Computed values

formula	space group	system	functional	result	expt.
BaGa	R-3m	-1.5% uniaxial strain along [11-20]	DFT (PBEsol)	strain energy per atom 0.774 meV atom⁻¹; uniaxial normal stress (compression negative) -0.579 GPa	-
monoclinic silicon	C2/m	biaxially strained by +4.5% in the (001) plane	hybrid DFT (HSE06)	calculated Eg (direct) 0.545 eV	unstrained Si (Fd-3m): smallest direct gap = 3.4 eV (300 K)
NaAg3ZrSe4	P-43m	-	LDA+SOC	calculated Eg (direct) 1.354 eV	-
orthorhombic aluminium titanate	Cmcm	constrained to the Sc2TiO5 lattice	hybrid DFT (HSE06)	calculated bandgap energy 4.43 eV	-
Zr3MnO	Pm-3m	-	AM05	D(E) averaged from about 0.2 eV below to about 0.2 eV above EF 0.848 states/eV per atom; near-EF spin polarization -15.09 %; maximum spin magnetic moment on a single atom 3.205 Bohr magnetons	-
orthorhombic SrLaNaSSe2	Cmcm	-	DFT (PBEsol)	cell volume per atom 26.5 Å³ per atom	-
monoclinic CuInPd	P21/m	-	r2SCAN+SOC	D(E) averaged from about 0.2 eV below to about 0.2 eV above EF 0.262 states/eV per atom	-
CsRbH2Cl4	I422	-	hybrid DFT (HSE06)	calculated bandgap energy 6.69 eV	-